DFT results

[AM05] NiAuPd3Ag (space group P-6m2): density of states within about 0.2 eV of the Fermi energy = 1.528 states/eV per atom, spin polarisation of the electronic states near the Fermi level = -65.04 %, maximum spin magnetic moment on a single atom = 0.732 μ_B
[MACE-MPA-0 (machine-learned potential)] ZnIr3V2 (space group P4/mmm, no. 123): lowest zone-centre optic mode frequency (negative when imaginary) = 60.09 1/cm
[EAM (force field)] AlAg2 (space group C2/c, no. 15): mean atomic volume = 17 Å3/atom
[MACE-MPA-0 (machine-learned potential)] Cd2Ag3PO6 (space group C2/m, no. 12): mean atomic volume = 14 Å3/atom
[HSE12s] CrLaCl2F4 (space group I4/mmm, no. 139), +2% biaxial strain in the (001) plane, other dimensions held: maximum spin magnetic moment on a single atom = 2.905 μ_B
[DFT-HSE06] Zn4FeMn (space group Immm, no. 71): density of states within about 0.2 eV of the Fermi energy = 0.231 states/eV per atom, spin polarisation of the electronic states near the Fermi level = -23.50 %, maximum spin magnetic moment on a single atom = 4.221 μ_B
[DFT-PBEsol] Mn6InGa3Al2 (space group Cm): mean atomic volume = 13 Å3/atom
[rVV10] Fe3SiTe2 (space group P6_3/mmc, no. 194) (remark: without LO-TO splitting): highest Γ-point phonon frequency = 392 1/cm
[mTASK] HT-PtTiGe (space group Pnma, no. 62), -1.5% biaxial strain in the (001) plane: calculated VBM–CBM gap = 0.0 eV
[HSE06+D3] Ge4H6Cl10Si4 (space group P-1, no. 2): calculated E_g (direct) = 4.996 eV
[DFT-HSE06] Mn4SiC2As (space group P-6m2, no. 187) (remark: not the ground state; doubtful): enthalpy of formation = 0.3 eV/atom
[r²SCAN+rVV10] Pd2HfSe6 (space group C2/m, no. 12): avg. NN distance at the Hf site (6 neighbors) = 2.662 Å